compound	system	method	remark	energy gained on binding F from an interstitial site 8.0 Å deep in the Si (positive if bound), with E_F at the Si valence-band maximum [eV]	E_b (relative to F_i at 8.0 Å depth in Si, E_F = E_V + E_g/2 of Si, positive if bound) [eV]	BE vs. interstitial F at depth 8.0 Å in Si (E_F at Si CB edge, positive = bound) [eV]
a Si dangling bond (backed by three Si) with added F near the interface of HfSiO4 on Si(001)	0.7 Å into the Si from interface 1, the upper (001) face of Si against HfSiO4	r2SCAN	one site in one model; the site was built around H, so may be tight; a lower structure may be missing; not checked against measurements	2.45	2.83	2.79